Within GGA-PBEsol, Ag5Sn in No. 189 (+2% biaxial strain in the (0001) plane) is found to have a calculated energy gap of 0.0 eV.
Nb2RhSi2 in P4/mbm was studied in r2SCAN+D3(BJ)-ATM, where its calculated energy gap equals 0.0 eV.
CaYPd2 in No. 123 was studied in HSE, where its calculated energy gap equals 0.0 eV.
RbAgCaH4 in I4mm was studied in HISS+SOC, where its calculated energy gap equals 3.0 eV.
Pb6Bi3IBr2 in C2/m was studied in HSE, where its calculated energy gap equals 0.0 eV.
Within HISS, beta-As2Te3 (-4.5% uniaxial strain along [0001], other dimensions held) is found to have a calculated energy gap of 0.4 eV. Measurements on unstrained As2Te3 (amorphous) find an optical gap of 0.83 eV (298 K, Tauc gap).
Ba2AgO2F in No. 166 was studied in PBEsol+D3, where its calculated energy gap equals 2.7 eV.
double perovskite Sr2AlNbO6 (-0.5% biaxial strain in the (110) plane) was studied in LDA, where its calculated energy gap equals 3.0 eV.